Within DFT (PBEsol), BaInP (P4/nmm, no. 129) is found to have a min. optical phonon freq. at Γ (imag. as negative) of 25.99 cm⁻¹.
Within MS0, a neutral sulfur monovacancy (VS) (site 3 of 6) in NbW<sub>3</sub>S<sub>6</sub>Te<sub>2</sub> (Cm, no. 8) (24-atom host supercell) (remark: doubtful: the average over energy may be far from the value at the Fermi level itself, and can even change the other way) is found to have an electronic density of states near the Fermi level (within about 0.4 eV) of 0.165 states/eV per atom.
Fe<sub>4</sub>Co<sub>6</sub>NiPd<sub>5</sub> (P-1, no. 2) was studied in MACE-MPA-0 (machine-learned potential), where its volume per atom equals 12.9 A^3/atom.
Within vdW-DF-cx, the (10-11) PdNi<sub>2</sub>Si<sub>4</sub> surface (R-3m, no. 166) (12.6 Å thick film) is found to have an E<sub>vac</sub> − E<sub>F</sub> of 4.77 eV.
Within DD-r²SCANH, a neutral Na-on-Tl antisite in Na2LiTlCl6 (R3) (40-atom cell) (remark: doubtful) is found to have a computed largest energy gap near the Fermi level of 3.901 eV.
the (11-20) Hf<sub>2</sub>TiSiC<sub>4</sub> surface (P3m1, no. 156) (8.5 Å thick film) was studied in DFT (r2SCAN), where its surface energy γ equals 1.69 J/m².
A platinum dopant on a tantalum site (PtTa) in ditantalum silicide (I4/mcm, no. 140) (substitution level 1/16) was studied in BEEF-vdW (remark: doubtful: it includes the strain energy of another functional's geometry), where its ΔE<sub>sub</sub> equals 0.49 eV.
Within MACE-MPA-0 (machine-learned potential), AlInO<sub>3</sub> (C2/m, no. 12) (remark: doubtful: the cell and its end members may not have kept one structure) is found to have an In<sub>2</sub>O<sub>3</sub>–Al<sub>2</sub>O<sub>3</sub> mixing energy (C2/m endmembers as reference) of -9.199 meV atom⁻¹.
Within PET-MAD-S 1.6 (machine-learned potential), Na5H4F (C2/m) is found to have a G<sub>VRH</sub> of 23.43 GPa, a VRH Young's modulus of 53.38 GPa, a Poisson's ratio (Voigt–Reuss–Hill average) of 0.139, a longitudinal wave speed c<sub>L</sub> in a polycrystal of 5.679 km s⁻¹, a polycrystalline shear wave velocity of 3.677 km s⁻¹ and a θ<sub>D</sub>^el of 508.0 K.
Within DFT (r2SCAN), a neutral Se vacancy (next to 1 Cd and 3 Mg) in Mg2Cd5Se2Te5 (Cm) (42-atom cell, from the pure elements) is found to have a defect formation enthalpy ΔH<sub>f</sub> of 3.83 eV.
A tungsten dopant on a tantalum site (WTa) (site 1 of 4) in Ta<sub>5</sub>Mo<sub>3</sub> (I4mm, no. 107) (substitution level 1/20) was studied in HISS, where its electronic density of states near the Fermi level (within about 0.4 eV) equals 0.685 states/eV per atom.
A gold dopant on a silicon site (AuSi) in dihafnium silicide (I4/mcm, no. 140) (substitution level 1/8) was studied in DFT (PBEsol), where its electronic density of states near the Fermi level (within about 0.4 eV) equals 0.639 states/eV per atom.
The (11-20) surface of In4P3As (R3m) (6.3 Å film) was studied in DFT (PBEsol), where its EA equals 4.64 eV.
CaYAgS<sub>3</sub> (P2<sub>1</sub>/m, no. 11) was studied in HISS, where its computed lowest direct band-gap energy E<sub>dir</sub> equals 2.444 eV and its m<sub>h</sub>* (harmonic average over directions) equals 0.573 m0.
Within SOGGA, the (100) Mg<sub>2</sub>Cd<sub>3</sub>S<sub>5</sub> surface (I-4m2, no. 119) (6.1 Å thick film) is found to have an ionisation energy of 5.78 eV.
The (100) surface of Ti5Cr (Cmmm) (8.9 Å film) was studied in DFT (r2SCAN), where its electronic density of states near the Fermi level (within about 0.2 eV) equals 1.327 states/eV per atom.
A beryllium dopant on a silicon site (BeSi) in hexagonal yttrium disilicide (substitution level 1/16) was studied in WC, where its electronic density of states near the Fermi level (within about 0.4 eV) equals 0.505 states/eV per atom.
An indium dopant on a molybdenum site (InMo) (next to 2 Mo, 5 Se and 1 Te) in Mo<sub>2</sub>Se<sub>3</sub>Te (Pm, no. 6) (substitution level 1/8) was studied in HSE06+D3(BJ), where its electronic density of states near the Fermi level (within about 0.4 eV) equals 0.165 states/eV per atom.
A sheet of Sn2NiF6 (P-3) (1 layer) was studied in HISS, where its ionisation energy equals 8.12 eV.
Within TPSS, Ba<sub>2</sub>ScBiO<sub>2</sub>Te<sub>3</sub> (Cm, no. 8) (remark: doubtful: it includes the strain energy of another functional's geometry) is found to have a Ba<sub>2</sub>Bi<sub>2</sub>O<sub>2</sub>Te<sub>3</sub>–Ba<sub>2</sub>Sc<sub>2</sub>O<sub>2</sub>Te<sub>3</sub> mixing energy (C2/m endmembers as reference) of 8.848 meV atom⁻¹.
the (010) Cu<sub>6</sub>Zn<sub>5</sub>Al surface (Cmmm, no. 65) (12.6 Å thick film) was studied in HSE12s (remark: doubtful: it includes the strain energy of another functional's geometry), where its surface energy γ equals 1.18 J/m².
Within optB86b-vdW, MgTiAu<sub>4</sub> (P4/mmm, no. 123) is found to have an electronic density of states near the Fermi level (within about 0.2 eV) of 0.762 states/eV per atom.
MnCoO4 (Imma) was studied in HISS, where its largest atomic spin magnetic moment equals 2.830 Bohr magnetons.
Within r²SCANh, K2CuBr3 (Pnma) is found to have a computed largest energy gap near the Fermi level of 3.299 eV and a computed E<sub>gap</sub> (HOMO-LUMO) of 3.299 eV.
Within DFT (r2SCAN), the (110) TiRu<sub>3</sub>RhAl<sub>3</sub> surface (P4mm, no. 99) (6.4 Å thick film) is found to have an electronic density of states near the Fermi level (within about 0.2 eV) of 0.727 states/eV per atom.
Within r²SCAN+rVV10, a neutral oxygen monovacancy (VO) (site 1 of 3) in Sr<sub>2</sub>MnSi<sub>2</sub>O<sub>7</sub> (P-42<sub>1</sub>m, no. 113) (48-atom host supercell, chemical potentials taken from the elemental phases) (remark: doubtful: it includes the strain energy of another functional's geometry) is found to have a defect formation enthalpy ΔH<sub>f</sub> of 5.82 eV.
Within DFT (r2SCAN), BeZnSeTe (R3m) is found to have an a-axis length of 4.008 Å and a c-axis length of 19.55 Å.
the (010) CrGa<sub>2</sub>Sb<sub>2</sub> surface (Ibam, no. 72) (5.8 Å thick film) was studied in TASK (remark: doubtful), where its E<sub>vac</sub> − E<sub>F</sub> equals 4.28 eV.
Within hybrid DFT (HSE06), a rhenium dopant on a ruthenium site (ReRu) in LiLa<sub>2</sub>RuO<sub>6</sub> (C2/m, no. 12) (substitution level 1/4) (remark: not the ground state) is found to have a computed largest energy gap near the Fermi level of 0.541 eV, a total magnetization of the cell of 7 Bohr magnetons and a largest atomic spin magnetic moment of 1.821 Bohr magnetons.
Within vdW-DF3-opt2, the (100) LaIr<sub>2</sub>GeSi surface (I4mm, no. 107) (12.4 Å thick film) is found to have an electronic density of states near the Fermi level (within about 0.2 eV) of 0.435 states/eV per atom.
Within DFT (r2SCAN), the (001) surface of Tl2CO3 (C2/m) (6.4 Å film) is found to have an ionisation energy of 5.61 eV.
A neutral O vacancy (site 2 of 2) in MgV2ZrO6 (R3) (40-atom cell, from the pure elements) was studied in hybrid DFT (HSE06) (remark: doubtful: it includes the strain energy of another functional's geometry), where its defect formation enthalpy ΔH<sub>f</sub> equals 6.17 eV.